{"formula": "AgBaSi", "sg": "Immm, no. 71", "case": "(100) slab, film 8.9 angstroms in thickness", "xc": "HSE06", "remark": "doubtful", "density of states within about 0.2 eV of the Fermi level [states/eV per atom]": 0.531}
{"formula": "AgIn2Sn2", "sg": "I4mm", "xc": "HSE06", "density of states within about 0.2 eV of the Fermi level [states/eV per atom]": 0.383}
{"formula": "InNi₂La", "sg": "R-3m, no. 166", "case": "(11-20) slab, film 4.4 angstroms in thickness", "xc": "PBEsol", "remark": "doubtful: the average over energy may be far from the value at the Fermi level itself, and can even change the other way", "density of states within about 0.2 eV of the Fermi level [states/eV per atom]": 0.790}
{"formula": "AgEuSeF", "case": "(101) thin film, around 11 Å in thickness", "xc": "PBEsol", "density of states within about 0.2 eV of the Fermi level [states/eV per atom]": 2.494, "spin polarisation near the Fermi level [%]": 98.47, "largest spin moment on one atom [μB]": 6.721}
{"formula": "Al₄Pt₂Co", "sg": "R-3m, no. 166", "case": "(0001) slab, film 13.5 angstroms in thickness", "xc": "r2SCAN", "density of states within about 0.2 eV of the Fermi level [states/eV per atom]": 0.147}
{"formula": "VRh2Pt", "sg": "Ama2", "case": "(100) surface, 8.6 Å film", "xc": "PBEsol", "density of states within about 0.2 eV of the Fermi level [states/eV per atom]": 1.122}
{"formula": "InAgLaMg", "sg": "F-43m, no. 216", "xc": "PBEsol", "density of states within about 0.2 eV of the Fermi level [states/eV per atom]": 0.440, "mean Fermi velocity [10⁵ m/s]": 6.368, "shear modulus (Hill average) [GPa]": 20.63, "Young's modulus (Hill average) [GPa]": 55.55, "elastic constant C11 [GPa]": 79.84, "elastic constant C12 [GPa]": 50.32}
{"formula": "Ni₂Fe₃Mn₂", "sg": "C2/m, no. 12", "case": "(100) slab, film 9.9 angstroms in thickness", "xc": "r2SCAN", "remark": "not the ground state", "density of states within about 0.2 eV of the Fermi level [states/eV per atom]": 0.874, "spin polarisation near the Fermi level [%]": -39.11, "largest spin moment on one atom [μB]": 3.359}
{"formula": "In₃Rh₂La₃", "sg": "P-62m, no. 189", "case": "(10-10) slab, film 13.2 angstroms in thickness", "xc": "r2SCAN+SOC", "density of states within about 0.2 eV of the Fermi level [states/eV per atom]": 0.613}
{"formula": "Al₃Rh₂Fe", "sg": "P4/mmm, no. 123", "case": "(110) slab, film 6.2 angstroms in thickness", "xc": "HISS", "density of states within about 0.2 eV of the Fermi level [states/eV per atom]": 0.226, "spin polarisation near the Fermi level [%]": -37.04, "largest spin moment on one atom [μB]": 2.722}
{"formula": "Sn₄Zn₂Sr₃", "case": "(110) thin film, slab thickness of about 9 Å, indexed in the ordered cell, Sn atoms nearest the surface replaced with Si", "xc": "r2SCAN", "density of states within about 0.2 eV of the Fermi level [states/eV per atom]": 0.366}
{"formula": "Ir₅W₄Mg", "sg": "P4/mmm, no. 123", "case": "(110) slab, film 5.9 angstroms in thickness", "xc": "r2SCAN+D3(BJ)", "remark": "doubtful", "density of states within about 0.2 eV of the Fermi level [states/eV per atom]": 0.719}